Computed values

When the aqueous conversion of [Al(C5H8NO4)(OH)(H2O)4]⁺ (octahedral, singlet, ligand bound by 1 carboxyl O, protonated at amine N) to [Al(C5H8NO4)(OH)(H2O)3]⁺ (octahedral, singlet, ligand bound by 2 carboxyl O, protonated at amine N) (balanced by liquid water; ligand, in any protonation state: L-glutamate) is calculated with PBE0-D3(BJ)/SMD//B3LYP-D4 with no outer waters (remark: not checked against measurements), the standard Gibbs free energy change at 25 °C is 7.1 kJ/mol. When a substrate-free HfO<sub>2</sub> film 6 cation layers thick, cut parallel to the (001) plane of the monoclinic P21/c crystal (with 1 NH3 taken up on each face per 26 Å² cell) is calculated with r²SCAN+rVV10 (remark: not checked against measurements; sensitive to the arrangement of H), the average nearest-neighbour bond length in cation plane 1 starting from the higher-vacuum-level face is 2.122 Å, the average nearest-neighbour bond length in cation plane 2 starting from the higher-vacuum-level face is 2.123 Å, the average nearest-neighbour bond length in cation plane 3 starting from the higher-vacuum-level face is 2.125 Å, the average nearest-neighbour bond length in cation plane 4 starting from the higher-vacuum-level face is 2.125 Å, the average nearest-neighbour bond length in cation plane 5 starting from the higher-vacuum-level face is 2.124 Å and the average nearest-neighbour bond length in cation plane 6 starting from the higher-vacuum-level face is 2.120 Å. When the gas-phase reaction Cr(PF3)6 → Cr(PF3)5 + PF3 is calculated with PBE0-D3(BJ) (remark: this method missed its lab check), the DH_298 (bond dissociation enthalpy) is 202.4 kJ/mol and the ΔrS(298 K, 1 bar) is 230 J/(mol K). When monoclinic (P21/c) HfO2 with N on 1.56% of the anion sites and F on 1.56% of the anion sites (stress-free, Hf32O62NF cell) is calculated with r²SCAN+rVV10 (remark: not checked against measurements), the pseudocubic short-axis length is 5.100 Å, the median of the three pseudocubic lattice parameters is 5.181 Å and the longest edge of the pseudocubic cell is 5.271 Å. When B on the Si sublattice at the Σ5 (310)[001] symmetric tilt GB of NiSi<sub>2</sub> with the fluorite structure (one solute atom per 0.92 nm²) is calculated with RPBE (remark: not checked against measurements; the fracture surfaces are metastable; the cut leaves faces that lie above the crystal's plain ones), the Δ(2γ_int) per solute atom in the Rice-Wang model, solute in the as-cleaved position (negative = embrittling) is 0.28 eV. When an isolated pair of neutral Zr and Sb atoms (lowest electronic state found, classical scattering by the repulsive part of the potential, Zr striking Sb at rest, by laboratory energy) is calculated with scalar-relativistic r²SCAN (remark: not checked against measurements), the nuclear stopping cross-section S<sub>n</sub>(E) at E = 175 eV is 470 eV Å², the nuclear stopping cross-section S<sub>n</sub>(E) at E = 525 eV is 876 eV Å², the nuclear stopping cross-section S<sub>n</sub>(E) at E = 1749 eV is 1610 eV Å² and the nuclear stopping cross-section S<sub>n</sub>(E) at E = 5248 eV is 2580 eV Å². When H2 adsorbed on amorphous TiO2 with 4.1 OH per nm², carrying the product of O-H* + MoO2Cl2 → O-MoO2Cl* + HCl (1.46 nm² cell, gas at 10 Pa) is calculated with transition-state theory on ωB97M-V//r²SCAN+rVV10 (remark: not checked against measurements; one patch of a glass that a learned potential made; the precursor's own reaction is doubtful), the log10 θ<sub>mol</sub>,eq (fractional, non-reactive) at 250 °C is -7.1. When interstitial O at the asymmetric 52.2° grain boundary (3 -4 0)/(2 -11 10) (Σ75) in bcc Mo (site ranked 135 of 142 from the most stable by a learned potential, 0.67 solute atoms per nm²) is calculated with RPBE (remark: not checked against measurements), the energy change on moving the solute from its most stable site in bulk Mo to this site (negative if bound) is -0.10 eV. We ran ωB97X-D3(BJ) on gaseous BFBr2 (name: dibromofluoroborane) and found that its Hirshfeld charge of the boron atom is 0.20 e, its Hirshfeld charge of the fluorine atom is -0.13 e and its Hirshfeld charge q(Br) per atom is -0.04 e. When one Ni atom on free-standing nanoporous graphene with a H-terminated one-ring pore (6 C atoms removed, 6 rim atoms each bonded to one H) is calculated with rev-vdW-DF2 on r²SCAN+rVV10 geometries (remark: not checked against measurements), the cross-layer diffusion barrier starting at the landing site is 0.88 eV. We ran DFT (r2SCAN) on chlorine segregated at the Cu(111)∥N-terminated wz-AlN(000-1) coincidence interface (most stable site, one solute atom per 0.72 nm², matched at 13:9 surface cells, rotated by 13.9°, AlN strained by -2.2% and -2.2%) (remark: an idealized interface, with no sites tried inside the AlN) and found that its shortest Cl-Cu distance from the solute is 2.52 Å, its shortest Cl-N distance from the solute is 3.36 Å, its Bader charge of the Cl solute is -0.57 e and its Voronoi volume of the Cl solute is 17.7 Å³. We ran harmonic transition-state theory on rev-vdW-DF2 on the reaction Ta(NH3)I5* → Ta(NH3)I4* + I* on N-terminated ε-TaN(10-11) (remark: this method missed its lab check on barriers) and found that its log10 of the rate constant of the forward reaction in s⁻¹ at 200 °C is 11.9, its log10 of the rate constant of the forward reaction in s⁻¹ at 300 °C is 11.9, its log10 of the rate constant of the forward reaction in s⁻¹ at 400 °C is 12.0 and its log10 of the reverse rate constant in s⁻¹ at 300 °C, per site at unit coverages is -18.1. We ran ωB97M-V/C-PCM//B3LYP-D4 on the aqueous cleavage of the Si-Si bond of SiH2(OH)-SiH2PH2 (a cluster model of phosphorus-doped silicon) by HF (3 further explicit waters, etchant at 1 mol/L, associative path) (remark: this method missed its lab check) and found that its Gibbs energy of activation at 25 °C taken as the largest increase from the reactants or any preceding minimum is 90.8 kJ/mol and its base-10 logarithm of the per-bond Eyring rate in s⁻¹ at 25 °C and an etchant concentration of 1 mol L⁻¹ is -3.1. We ran HSE06 ΔSCF on r²SCAN+rVV10 geometries on a surface O atom (bonded to 2 Si; 1.9 Å below the surface's top heavy atom; one of 12 alike) of SiO<sub>2</sub>(101) (α-cristobalite, single SiOH: 4.9 nm⁻²) (remark: its lab check passed, but had no case like this) and found that its O 1s BE (vs. E<sub>vac</sub>, one-point calibration to experiment) is 538.02 eV and its O 1s binding energy shift relative to the substrate peak is 0.07 eV. We ran optB88-vdW//rev-vdW-DF2 on the reaction TiCl4* + H* → TiCl3* + HCl* on Si-terminated C49-TiSi2(021) (axes a < c < b) (remark: the same calculation in rev-vdW-DF2 missed its lab check; the path may rise further; only an estimate, as no saddle converged) and found that its ΔE‡ from the separately adsorbed reactants is 0.58 eV. We ran scalar-relativistic ωB97M-V on an isolated system of one neutral neon atom and one neutral magnesium atom (lowest electronic state found, relative to the separate atoms) (remark: not checked against measurements) and found that its potential energy of interaction with the atoms 0.8 Å apart is 90.41 eV, its potential energy of interaction with the atoms 0.9 Å apart is 54.69 eV, its potential energy of interaction with the atoms 1 Å apart is 32.94 eV, its potential energy of interaction with the atoms 1.1 Å apart is 20.03 eV, its potential energy of interaction with the atoms 1.2 Å apart is 12.37 eV and its potential energy of interaction with the atoms 1.3 Å apart is 7.810 eV. We ran harmonic transition-state theory on optB88-vdW//rev-vdW-DF2 on dissociation of adsorbed SiHI<sub>2</sub> into adsorbed SiI<sub>2</sub> and an adsorbed H atom on Si-terminated IrSi(011) (axes b < a < c) (remark: the same calculation in rev-vdW-DF2 missed its lab check on barriers) and found that its log10 of the rate constant of the forward reaction in s⁻¹ at 200 °C is 8.6, its log10 of the rate constant of the forward reaction in s⁻¹ at 300 °C is 9.4, its log10 of the rate constant of the forward reaction in s⁻¹ at 400 °C is 10.0 and its log10 of the reverse rate constant in s⁻¹ at 300 °C, per site at unit coverages is 6.7. When the etch step (*Ge)2Ge(OH)2 + H2O(g) + H2O(g) → (*Ge)Ge(OH)3 + *GeH + H2O(g) (H2O breaking the Ge-Ge back bond, with a second H2O as the proton's relay; once the site has reacted with 1 H2O) on Si0.5Ge0.5(100)-(2×1), with one H on each dimer atom (1.22 nm² cell) is calculated with RPBE//r²SCAN+rVV10 (remark: r2SCAN+rVV10 missed its lab check on barriers; a lower path may exist; one random arrangement of the alloy), the activation barrier relative to the adsorbed state is 2.30 eV, the relative energy of the transition state, with the separated reactants as zero is 1.90 eV and the backward barrier from the adsorbed product state is 1.29 eV. We ran scalar-relativistic r²SCAN on an isolated system of one neutral calcium atom and one neutral arsenic atom (lowest electronic state found, head-on collision, by centre-of-mass energy) (remark: not checked against measurements) and found that its minimum internuclear distance at a collision energy of 1 eV is 1.952 Å, its minimum internuclear distance at a collision energy of 3 eV is 1.820 Å, its minimum internuclear distance at a collision energy of 10 eV is 1.581 Å, its minimum internuclear distance at a collision energy of 30 eV is 1.314 Å, its minimum internuclear distance at a collision energy of 100 eV is 1.029 Å and its minimum internuclear distance at a collision energy of 300 eV is 0.766 Å. We ran scalar-relativistic r²SCAN on an isolated system of one neutral chromium atom and one neutral yttrium atom (lowest electronic state found) and found that its energy of the next electron configuration found above the lowest at 1.4 Å separation is 0.56 eV, its energy of the next electron configuration found above the lowest at 1.5 Å separation is 0.04 eV, its energy of the next electron configuration found above the lowest at 1.6 Å separation is 0.47 eV, its energy of the next electron configuration found above the lowest at 2 Å separation is 0.66 eV and its energy of the next electron configuration found above the lowest at 2.2 Å separation is 0.47 eV. We ran ωB97X-D3(BJ) on gaseous Hf(NH2)(NMe2)3⁺ (doublet, cation of: amidotris(dimethylamido)hafnium) and found that its vibrational zero-point energy is 7.341 eV. We ran r²SCAN + T-matrix and Boltzmann transport on Pt<sub>Si</sub> in 4H-silicon carbide (4H polytype, hexagonal (h) Si site, charge +2, no free-carrier scattering, 1e20 defects/cm³, 300 K, relaxation-time approximation) (remark: this method missed its lab check on dopants that give free carriers; the defect's scattering is probably a little low) and found that its frequency below which phonons carry 50% of the heat is 6.1 THz and its mean free path below which phonons carry 50% of the heat is 95 nm. When a free-standing (011) film of 8 cation layers cut from polar orthorhombic (Pca21) ZrO2 (polar axis c, with 5 H2O taken up on each face per 38 Å² cell) is calculated with r²SCAN+rVV10 (remark: not checked against measurements), the mean length of the bonds from OH to its 3 coordinating metal ions at the positive polar termination is 2.26 Å, the Bader charge averaged over OH species bonded to 3 cations at the surface with positive bound charge is -0.69 e, the mean Bader charge of H2O bound to no cations (at the polarization's positive face) is -0.01 e, the average M–H<sub>2</sub>O bond length for H<sub>2</sub>O attached to 1 metal center at the P+ surface is 2.32 Å and the mean Bader charge of H<sub>2</sub>O ligands bound to 1 cation on the face at the positive end of the polarization is -0.02 e. We ran ωB97M-V//PBE0-D3(BJ) on the gas-phase reaction InMe2(NEtMe) → InHMe2 + MeN=CHMe (remark: not checked against measurements) and found that its reaction enthalpy change, ΔH<sub>rxn</sub> (298 K) is 89.0 kJ/mol, its reaction free energy at 298 K and 1 bar is 40 kJ/mol, its reaction free energy at 500 K and 1 bar is 4 kJ/mol and its reaction free energy at 700 K and 1 bar is -33 kJ/mol.